According to r2SCAN+rVV10, Li adatom on a free-standing 1T-ZrS₂ monolayer with a nearest-neighbour S divacancy across the layer, one vacancy in the top and one in the bottom face (remark: this method missed its lab check; the empty opening is metastable) has an energy relative to the free atom (at the transition state for passing through) of -1.07 eV, an energy relative to bulk Li (at the transition state for passing through) of 0.55 eV and an energy relative to an adatom on the pristine sheet (at the transition state for passing through) of 1.99 eV.

At the r2SCAN+rVV10 level, Si(nPr)Cl3 adsorbed on Ru(0001), with a full layer of H in fcc hollows (non-dissociative adsorption, θ = 0.99 nm⁻²) shows a deformation energy of the surface of 0.00 eV, a deformation energy of the adsorbate of 0.02 eV, an interaction energy of the deformed adsorbate and surface of -0.63 eV and a nonlocal dispersion term of the adsorption energy of -0.51 eV.

According to r²SCAN, Si incorporated on the Ga sublattice paired with Si incorporated on the Ga sublattice in GaInO₄Zn (space group #10) (Ga and Zn ordered in rows, charge +2, Ci but nearly C2h symmetry, local vibrational mode: the 5th highest of 8) has a share of the mode's kinetic energy (on an O 1.66 Å from the defect's Si, the highest in share of 4 such) of 0.26, a share of the mode's kinetic energy (on an O 1.66 Å from the defect's Si, the 2nd highest in share of 4 such) of 0.25, a share of the mode's kinetic energy (on the other of the defect's two Si) of 0.14, a share of the mode's kinetic energy (on one of the defect's two Si) of 0.14, a share of the mode's kinetic energy (on an O 1.66 Å from the defect's Si, the 3rd highest in share of 4 such) of 0.06 and a share of the mode's kinetic energy (on an O 1.66 Å from the defect's Si, the 4th highest in share of 4 such) of 0.05.

At the PBE0-D3(BJ)//ωB97X-D3(BJ) level, the reaction Ru(CO)₃(N₂)(g) + e⁻ → Ru(CO)₃⁻(g) + N₂(g) (remark: not checked against measurements) shows a thermochemical threshold energy at 0 K of -0.88 eV.

At the LAK ΔSCF on r2SCAN geometries level, an O atom (bonded to 1 H at 0.97 Å, 1 Ti at 2.06 Å and 1 Zr at 2.12 Å; bonded to the added H; 1.9 Å into the monoclinic ZrO2(010) from the electrode's outer plane) at interstitial H (2.0 Å into the monoclinic ZrO2(010) from the electrode's outer plane) in a stack of TiN(001)/m-ZrO₂(010)/TiN(001) (+5.5 O/nm²) (remark: atoms' shifts narrowly missed their lab check; one small model of the interface; the shift's zero is unsure by a few tenths of an eV) shows a core-level O 1s binding-energy shift (relative to the mean line 3 to 5.5 Å from the metal in the monoclinic ZrO2(010) without the defect) of 1.39 eV.

According to r2SCAN+rVV10, polar orthorhombic (Pca21) HfO2 with Y on 12.5% of the cation sites and F on 6.25% of the anion sites (stress-free, one quasi-random Hf28Y4O60F4 cell, uniform polarization reversal with the polar and spacer layers swapping roles) (remark: another path to the same state is lower) has a volume per cation site (at the transition state) of 36.05 Å³ and a theoretical band gap (at the transition state) of 5.34 eV.

At the optB88-vdW//rev-vdW-DF2 level, surface decomposition of SiCl₃CH₂CHCH₂* to SiCl₂CH₂CHCH₂* + Cl* on the Si termination of NiSi₂(111) (remark: not checked against measurements) shows a reaction energy (each species adsorbed separately) of -0.86 eV.

At the rev-vdW-DF2 with HSE06 band edges level, interstitial Co in wurtzite GaN (space group P63mc) (with the pure elements as reservoirs) (remark: a lower state may be missing; not checked against measurements) shows a formation energy with Fermi level in mid gap of 4.66 eV and a most stable charge with Fermi level in mid gap of 1 e.

At the r2SCAN+rVV10 level, Cr-substituted polar orthorhombic HfO₂ with Cr on 18.8% of cation sites and 4.69% of the O sites vacant to compensate it (cell and ions relaxed to zero stress, single Hf₂₆Cr₆O₆₁ SQS cell, single-domain state, 1 along the long axis, 3 along P measured from the fluorite phase) (remark: not checked against measurements) shows a piezoelectric constant e33 of -1.64 C/m², a piezoelectric constant e31 of -0.90 C/m², a piezoelectric constant e32 of -1.15 C/m², a piezoelectric constant e15 of -0.37 C/m² and a piezoelectric constant e24 of 0.46 C/m².

According to r2SCAN+rVV10, the antipolar Pbca phase of Hf₀.₅Zr₀.₅O₂ with 6.25% cation-site Nb and 3.12% anion-site N substitution (relaxed lattice parameters and positions (zero stress), one Hf₁₅Zr₁₅Nb₂O₆₂N₂ SQS, no configurational averaging) has a mean Bader charge of Nb of 2.79 e, a mean Bader charge of Hf of 2.73 e, a mean Bader charge of Zr of 2.68 e, a mean Bader charge of N of -1.58 e and a mean Bader charge of O of -1.35 e.

According to ωB97M-V//ωB97X-D3(BJ), gaseous AlMe3(C2H4) (name: (ethylene)trimethylaluminium) has a C 2p share of the orbital emptied by vertical ionization of 78 %, a Al 3p share of the orbital emptied by vertical ionization of 9 %, a H 1s share of the orbital emptied by vertical ionization of 6 %, a C 2s share of the orbital emptied by vertical ionization of 5 % and a root-mean-square radius of the orbital emptied by vertical ionization of 2.0 Å.

According to r2SCAN+rVV10, Zn-substituted h-BN monolayer with an adjacent V_N, Zn on the B sublattice, free-standing (remark: such values missed their lab check) has a transition level above valence band (0/-1) of 4.23 eV and a transition level relative to the vacuum level (0/-1) of -1.82 eV.

According to r2SCAN+rVV10//rev-vdW-DF2, SiHOH* → SiOH* + H* on W(110) (remark: the same calculation in rev-vdW-DF2 missed its lab check) has an activation barrier from the adsorbed reactant of 0.04 eV.

According to r2SCAN + SOC, LaNi2Si2 (space group I4/mmm) (r2SCAN structure) has a mean Fermi velocity of 4.98 ×10⁵ m/s.

According to HSE06, a vacancy on the Si sublattice in 3C-CSi (μ_tot(q = +1) = 1 μB, μ_tot(q = 0) = 0 μB) (remark: the same atoms are lower as another defect; may be a broken-symmetry spin state; the spin is unsure; such values missed their lab check) has a relaxation energy (charge +1, from the geometry of charge 0) of 0.19 eV, a Huang Rhys factor (charge +1, from the geometry of charge 0) of 2.7, an effective phonon energy (charge +1, along the +1/0 configuration coordinate) of 53 meV, a relaxation energy (charge 0, from the geometry of charge +1) of 0.25 eV, a Huang Rhys factor (charge 0, from the geometry of charge +1) of 3.4 and an effective phonon energy (charge 0, along the +1/0 configuration coordinate) of 61 meV.

According to ωB97M-V//r2SCAN+rVV10, CH₄ adsorbed on amorphous Si₃N₄ with 4.3 NH₂ and 4.3 NH per nm² (non-dissociative adsorption, θ = 0.86 nm⁻²) (remark: not checked against measurements; one small patch, and a learned potential made the glass; the surface is metastable, as it has a lower form) has an adsorption energy (negative if bound) of -0.22 eV.

At the r2SCAN+rVV10 level, wurtzite BeO with 41.7% Zn on the cation sublattice (zero external stress, random alloy modelled by one Be₂₈Zn₂₀O₄₈ SQS, no domain walls) (remark: not checked against measurements) shows an elastic constant C11 of 294 GPa, an elastic constant C12 of 130 GPa, an elastic constant C13 of 117 GPa, an elastic constant C33 of 336 GPa and an elastic constant C44 of 77 GPa.

At the ωB97M-V/SMD//B3LYP-D4 with no outer waters level, the aqueous conversion of [AgCl(H2O)2] (distorted T-shaped, singlet) to [AgCl(H2O)] (linear, singlet) (stoichiometry completed with H₂O(l)) (remark: not checked against measurements) shows a standard Gibbs energy change at 25 °C of -3.3 kJ/mol.

According to ωB97M-V/SMD//B3LYP-D4, HF attack on Si(CH₂SiH₃)₂F-CH₂SiH₃ (a cluster representing SiC or SiCO) in water leading to Si–C cleavage (extra explicit waters: 3, etchant: 1 M, mechanism: associative) (remark: this method missed its lab check) has a Gibbs energy of the reactant complex relative to the separated reactants (25 °C) of 28.1 kJ/mol, a Gibbs energy of the intermediate relative to the separated reactants (adduct, 25 °C) of 64.7 kJ/mol, a Gibbs energy of the second transition state relative to the separated reactants (Si-C breaks and 2 H transfers, 25 °C) of 164.6 kJ/mol and a Gibbs energy of the product complex relative to the separated reactants (25 °C) of -75.1 kJ/mol.

At the HSE06 level, N on the Al site in wurtzite AlN (space group #186) (defect charge -2, total spin 1, approximate point group Cs) (remark: such values missed their lab check; not corrected for spin contamination; values under 150 MHz may be the supercell's) shows a zero-field splitting D (spin-spin part only) of 36288 MHz and a size of the zero-field splitting E (spin-spin part only) of 43 MHz.

According to ωB97M-V/SMD//B3LYP-D4 with 12 explicit outer waters, aqueous [Pb(H3SiO4)(H2O)3]⁺ (seesaw, singlet, ligand bound by 1 O, protonated at O ×3; ligand, in any protonation state: silicate) has a total intrinsic atomic orbital charge on the outer waters of 0.24 e.

At the r²SCAN level, an O atom (bonded to 5 In; to 4 In without the defect; 2.76 Å from the defect) at an O vacancy holding one H (charge +1; as H on metal; the missing O was bonded to 3 In; nearest metals In at 1.9 Å, In at 2.3 Å, In at 2.4 Å, In at 3.4 Å and In at 4.0 Å) in a-In₂O₃ (remark: such values missed their lab check; a learned potential made the glass) shows a quadrupole coupling C_Q of ¹⁷O of -1.01 MHz and a field-gradient asymmetry η of 0.69.

At the ωB97X-D3(BJ) level, gaseous GeH(OH)3⁺ (doublet, cation of: trihydroxygermane) shows a Hirshfeld charge on the Ge atom of 0.74 e, a Hirshfeld charge on the lone H on the central Ge of 0.05 e, a least positive Hirshfeld charge on one hydroxo ligand of -0.04 e, a most positive Hirshfeld charge on one hydroxo ligand of 0.13 e, a Hirshfeld spin population on the Ge atom of 0.00 and a Hirshfeld spin population on the lone H on the central Ge of 0.00.

At the r2SCAN + harmonic transition-state theory level, defect-free O site near the all-amorphous interface of Al₂O₃ on In₃GaZn₂O₈ (2.0 Å into the amorphous Al2O3 from interface 1, total charge +1, reaction: O-H → H on another O, sought towards the channel's middle) (remark: one path at one site in one model; only H's modes are counted; no tunnelling; not checked against measurements) shows a kinetic isotope effect on the forward rate, hydrogen over deuterium (at 125 °C) of 3.2, a kinetic isotope effect on the forward rate, hydrogen over deuterium (at 400 °C) of 2.2, a kinetic isotope effect on the reverse rate, hydrogen over deuterium (at 125 °C) of 3.5 and a kinetic isotope effect on the reverse rate, hydrogen over deuterium (at 400 °C) of 2.3.